Simulation summary

Ti_6 cluster on monolayer WSe2, unreacted with the surface by rev-vdW-DF2 (remark: the same calculation in r2SCAN+rVV10 missed its lab check; rests on an intact structure that is metastable against reacting with the surface; the flat form isn't level) -> energy of the heaped or upright form less the flat-lying form -1.08 eV
supported Ir cluster of 5 atoms on α-SiO2(101) (cristobalite) with 4.9 single SiOH/nm², unreacted with the surface by DFT (PBEsol) (remark: the same calculation in r2SCAN+rVV10 missed its lab check; may include a change of the surface itself; rests on an intact structure that is metastable against reacting with the surface; the flat form isn't level) -> energy of the heaped or upright form less the flat-lying form 0.07 eV
In_5 on hydroxylated α-Al2O3(0001) (15.3 bridging OH nm⁻²), unreacted with the surface by r2SCAN+rVV10 (remark: this method missed its lab check; the flat form isn't level) -> energy of the heaped or upright form less the flat-lying form -0.14 eV
Mo_5 on clean MgO(100), unreacted with the surface by r2SCAN+rVV10 (remark: this method missed its lab check; the flat form isn't level) -> energy of the heaped or upright form less the flat-lying form -1.01 eV
4-atom manganese cluster on the (110) surface of tungsten, unreacted with the surface by r2SCAN+rVV10 (remark: this method missed its lab check; its magnetic state differs between methods) -> energy of the heaped or upright form less the flat-lying form 1.79 eV
Ni_6 cluster on monolayer MoS2, unreacted with the surface by r2SCAN+rVV10 (remark: this method missed its lab check) -> energy of the heaped or upright form less the flat-lying form 0.64 eV
supported W_6 cluster on 1L PtSe2 (1T polytype), unreacted with the surface by rev-vdW-DF2 (remark: the same calculation in r2SCAN+rVV10 missed its lab check; a larger cell may hold a lower, longer shape; rests on an intact structure that is metastable against reacting with the surface; the flat form isn't level) -> energy of the heaped or upright form less the flat-lying form -3.02 eV
a 2-atom Rh cluster on TiN(111), with a full layer of O in the places of the next N, and H on one O in three, unreacted with the surface by r2SCAN+rVV10 (remark: this method missed its lab check; rests on an intact structure that is metastable against reacting with the surface; an idealized termination) -> energy of the heaped or upright form less the flat-lying form 0.30 eV